Calculated properties

compound	case	method	remark	result
freestanding (110)-oriented rutile SnO2 (P42/mnm) film 4 cation layers thick	2×1 cell, with 2 × (O replaced by 2 F) on each face per 43 Å² cell	one-shot HSE06 on r²SCAN+rVV10 orbitals and geometries	not checked against measurements	specific surface energy (mean of both faces, relative to the crystal and free HF and H2O at 0 K) -0.05 J m⁻²; energy relative to the bulk rutile (P42/mnm) phase and free HF and H2O at 0 K -16.9 meV per cation; reaction energy relative to the bare film per O replaced by 2 F, consuming HF and releasing H2O (negative if favorable) -1.698 eV; ionization energy shift with respect to the bare film (referenced to the bulk band edge, average of both faces) 1.56 eV
reaction Hf(N(CH3)2)3N* → Hf(N(CH3)2)3* + N* on Hf/N-terminated HfN(100)	-	RPBE//rev-vdW-DF2	the program warned about an electronic state	energy barrier for the surface reaction from the adsorbed initial state 3.21 eV